Computed values

Q: What does r2SCAN on HSE06 geometries give for Cu on Mg's site in MgO [Fm-3m] (charge +1, spin 1, about Oh symmetry, nucleus: Cu with 6 O at 2.03 Å, part of the defect and with the most spin) (remark: transition-metal guests' couplings missed their lab check; much of the isotropic part may be the PAW potential's error; the orbital term is left out, and may be large)?
A: The A_iso(⁶³Cu) is -254 MHz.